Calculated properties

Q: What does DFT (PBEsol) give for a (001)-cut slab of MoGe2 (thickness ≈ 12 Å, As substituted for the outermost Ge)?
A: The D(E) averaged from about 0.2 eV below to about 0.2 eV above EF is 0.792 states/eV per atom.

Q: What does AM05 give for Nb2W3 in C2/m, monoclinic?
A: The D(E) averaged from about 0.2 eV below to about 0.2 eV above EF is 0.490 states/eV per atom.

Task: estimate the DFT (PBE) result for a (100)-oriented Ni2InSb surface in Pmn21, orthorhombic (t_film = 3.8 Å).
Answer: D(E) averaged from about 0.2 eV below to about 0.2 eV above EF 1.020 states/eV per atom

Task: estimate the DFT (PBE) result for a (001)-oriented AuCuSn2 surface in Pnnm, orthorhombic (t_film = 4.4 Å).
Answer: D(E) averaged from about 0.2 eV below to about 0.2 eV above EF 0.572 states/eV per atom

Q: What does DFT-LDA give for a (010)-oriented IrAl3 surface in C2/m, monoclinic (t_film = 4.4 Å)?
A: The D(E) averaged from about 0.2 eV below to about 0.2 eV above EF is 0.709 states/eV per atom.

Task: estimate the DFT-LDA result for the (100) surface of Ni2AlBi in Pmn21 (3.9 Å film).
Answer: D(E) averaged from about 0.2 eV below to about 0.2 eV above EF 0.732 states/eV per atom

Task: estimate the r²SCAN+rVV10 result for a (10-10)-cut slab of La (thickness ≈ 10 Å, Y substituted for the outermost La).
Answer: D(E) averaged from about 0.2 eV below to about 0.2 eV above EF 1.773 states/eV per atom

Q: What does DFT-LDA give for a (11-20)-oriented TaNbC2 surface in P-6m2, hexagonal (t_film = 7.5 Å)?
A: The D(E) averaged from about 0.2 eV below to about 0.2 eV above EF is 0.421 states/eV per atom.